Task: estimate the r²SCAN result for an ordered alloy with Be on 1 of 8 Al sites in AlN (aluminum nitride) (P6_3mc, No. 186) (wurtzite-type, uncharged Al7BeN8 cell in space group P3m1, under pure shear stress along [-12-10] on (10-10), remaining stresses relaxed) (remark: on a k-mesh that may miss the band edges).
Answer: calculated bandgap Eg under 17.5% shear deformation (lowest empty minus highest filled level, zero when the guest atom adds free electrons or holes) 0.00 eV, calculated bandgap Eg under 21% shear deformation (lowest empty minus highest filled level, zero when the guest atom adds free electrons or holes) 0.00 eV, calculated bandgap Eg under 23.2% shear deformation (lowest empty minus highest filled level, zero when the guest atom adds free electrons or holes) 0.00 eV, calculated bandgap Eg under 24.5% shear deformation (lowest empty minus highest filled level, zero when the guest atom adds free electrons or holes) 0.00 eV, calculated bandgap Eg under 26.2% shear deformation (lowest empty minus highest filled level, zero when the guest atom adds free electrons or holes) 0.00 eV and calculated bandgap Eg under 28% shear deformation (lowest empty minus highest filled level, zero when the guest atom adds free electrons or holes) 0.00 eV

Task: estimate the HSE06 on r2SCAN geometries result for InAs (indium arsenide) (F-43m, No. 216) (tensile axis ∥ [111], all other σij = 0) (remark: on a coarse k-mesh that may miss the band edges).
Answer: band gap at the r2SCAN maximum stress 0.00 eV

Q: What does r²SCAN give for SiO2 (P3_121, No. 152) (low-quartz structure, tension ∥ [0001], all other σij = 0) (remark: on a k-mesh that may miss the band edges; past the first instability in r2SCAN)?
A: The calculated band gap at 47.5% tensile strain is 0.90 eV.

Task: estimate the r²SCAN result for an ordered alloy with Be on 1 of 16 Si sites in Si (Fd-3m, No. 227) (Si15Be (F-43m), uncharged cell, pure shear stress on (111) along [11-2], other stresses zero) (remark: on a coarse k-mesh that may miss the band edges).
Answer: band gap at the r2SCAN peak stress (highest occupied to lowest unoccupied level, zero if the solute adds carriers) 0.00 eV

Task: estimate the HSE06 result for free-standing monolayer phosphorene.
Answer: calculated energy band gap 1.60 eV

Task: estimate the HSE06 on r2SCAN geometries result for GaN (gallium nitride) (P6_3mc, No. 186) (hexagonal wurtzite, hydrostatic expansion) (remark: on a coarse k-mesh that may miss the band edges).
Answer: band gap at the r2SCAN maximum stress 0.49 eV

Task: estimate the dielectric-dependent range-separated hybrid r2SCAN result for free-standing monolayer MoSi2N4.
Answer: calculated energy band gap 2.85 eV

Q: What does HSE06 on r2SCAN geometries give for SiC (P6_3mc, No. 186) (4H, strained along the (11-20) normal, no Poisson relaxation) (remark: on a coarse k-mesh that may miss the band edges)?
A: The band gap at the r2SCAN maximum stress is 0.70 eV.

Q: What does HSE06 on r2SCAN geometries give for Al2O3 (aluminum oxide) (R-3c, No. 167) (corundum phase, relaxed shear deformation on the (0001) plane in the [2-1-10] direction) (remark: on a coarse k-mesh that may miss the band edges)?
A: The band gap at the r2SCAN maximum stress is 7.23 eV.

Task: estimate the r²SCAN result for GaAs (gallium arsenide) (F-43m, No. 216) (tensile axis ∥ [211], all other σij = 0) (remark: on a k-mesh that may miss the band edges).
Answer: calculated band gap at 0% tensile strain 0.91 eV, calculated band gap at 1% tensile strain 0.82 eV, calculated band gap at 2.5% tensile strain 0.70 eV, calculated band gap at 5% tensile strain 0.48 eV, calculated band gap at 7.5% tensile strain 0.27 eV and calculated band gap at 10% tensile strain 0.14 eV

Q: What does r²SCAN give for cleavage on the (110) plane of CaF2 (Fm-3m) (fluorite-type structure, cut between atomic planes 1.92 Å apart, with Ca and F outermost on both sides) (remark: on a k-mesh that may miss the band edges)?
A: The calculated Eg (rigid opening δ = 0.15 Å) is 7.93 eV, the calculated Eg (rigid opening δ = 0.3 Å) is 7.78 eV, the calculated Eg (rigid opening δ = 0.45 Å) is 7.60 eV, the calculated Eg (rigid opening δ = 0.49 Å) is 7.56 eV, the calculated Eg (rigid opening δ = 0.6 Å) is 7.41 eV and the calculated Eg (rigid opening δ = 0.8 Å) is 7.14 eV.

Q: What does HSE06 give for the Σ21 (4-21)[11-2] symmetric tilt grain boundary in diamond-cubic C (remark: from thin grains and few k-points, so it can be tenths of an eV off; the cell has a built-in field)?
A: The calculated Eg is 5.52 eV, the highest occupied level relative to the bulk valence band maximum is -0.23 eV and the lowest unoccupied level minus the bulk CBM is -0.07 eV.